DFT results

Task: estimate the revPBE+D3 result for β-Ti3Au.
Answer: spin moment at the Ti site 0.00 μB

Q: What does OFR2 give for B19 TiPd [Pmma, No. 51]?
A: The spin moment at the Ti site is 0.00 μB.

Q: What does vdW-DF-cx give for C14 TiCr2 [P63/mmc, No. 194]?
A: The spin moment at the Ti site is 0.00 μB and the spin moment at the Cr site is 0.00 μB.

Q: What does LAK give for Ti4Ni2O [Fd-3m]?
A: The spin moment at the Ti site is 0.46 μB and the spin moment at the Ni site is 0.59 μB.

Task: estimate the PBE+D3 result for half-Heusler TiCoSn.
Answer: spin moment at the Ti site 0.25 μB and spin moment at the Co site 0.32 μB

Q: What does vdW-DF-cx give for corundum-type titanium(III) oxide [R-3c, No. 167]?
A: The spin moment at the Ti site is 0.00 μB.

Task: estimate the HSE06+D3 result for Ti5Ge3 [P63/mcm, No. 193].
Answer: spin moment at the Ti site 0.00 μB

Q: What does r2SCAN+rVV10 give for Na2Ti2Sb2O [I4/mmm, No. 139]?
A: The spin moment at the Ti site is 0.52 μB.

Task: estimate the DFT (r2SCAN) result for spinel LiTi2O4.
Answer: spin moment at the Ti site 0.20 μB

Task: estimate the vdW-DF-cx result for nitinol austenite.
Answer: spin moment at the Ti site 0.00 μB and spin moment at the Ni site 0.00 μB

Q: What does DFT (r2SCAN) give for D88 pentatitanium trisilicide?
A: The spin moment at the Ti site is 0.00 μB.

Q: What does DFT (r2SCAN) give for Pd2TiIn [Fm-3m]?
A: The spin moment at the Ti site is 0.00 μB.

Q: What does r2SCAN+D4 give for CdI2-type titanium dichloride [P-3m1, No. 164]?
A: The spin moment at the Ti site is 1.42 μB.

Q: What does r2SCAN0 give for Na2Ti2As2O [I4/mmm]?
A: The spin moment at the Ti site is 0.75 μB.

Q: What does r2SCAN+D3 give for L10 titanium aluminide?
A: The spin moment at the Ti site is 0.00 μB.

Task: estimate the vdW-DF3-opt2 result for Magnéli phase tetratitanium heptoxide.
Answer: spin moment at the Ti site 0.23 μB

Q: What does DFT (PBEsol) give for TiOCl [Pmmn]?
A: The spin moment at the Ti site is 0.00 μB.

Q: What does r2SCAN+D3 give for Ti2Ga [P63/mmc]?
A: The spin moment at the Ti site is 0.99 μB.

Q: What does DFT (PBEsol) give for rhombohedral titanium trifluoride?
A: The spin moment at the Ti site is 0.70 μB.

Q: What does vdW-DF2 give for titanium dibromide [P-3m1, No. 164]?
A: The spin moment at the Ti site is 1.52 μB.

Q: What does BEEF-vdW give for perovskite YTiO3 [Pnma]?
A: The spin moment at the Ti site is 0.66 μB.
As measured, it has an ordered moment of 0.77 μB (powder, for Ti, low temperature, neutron diffraction).

Task: estimate the vdW-DF2 result for TiOBr [Pmmn].
Answer: spin moment at the Ti site 0.64 μB

Task: estimate the HSE06+D3 result for TiMn2 [P63/mmc, No. 194].
Answer: spin moment at the Ti site 0.95 μB and spin moment at the Mn site 3.83 μB

Task: estimate the r2SCAN0 result for TiAu2 [I4/mmm, No. 139].
Answer: spin moment at the Ti site 0.99 μB

Task: estimate the hybrid DFT (HSE06) result for half-Heusler TiNiSb.
Answer: spin moment at the Ti site 0.76 μB

Q: What does r2SCANh give for TiFe [Pm-3m, No. 221]?
A: The spin moment at the Ti site is 1.22 μB and the spin moment at the Fe site is 2.57 μB.

Task: estimate the r2SCAN0 result for B19 TiPt [Pmma, No. 51].
Answer: spin moment at the Ti site 0.47 μB

Q: What does SCAN give for A15 Ti3Ir [Pm-3n]?
A: The spin moment at the Ti site is 0.36 μB.

Task: estimate the optB88-vdW result for half-Heusler TiCoSb [F-43m].
Answer: spin moment at the Ti site 0.00 μB and spin moment at the Co site 0.00 μB

Q: What does rev-vdW-DF2 give for L10 TiRh?
A: The spin moment at the Ti site is 0.00 μB.

Q: What does RPBE give for B2 TiCo?
A: The spin moment at the Ti site is 0.08 μB and the spin moment at the Co site is 1.07 μB.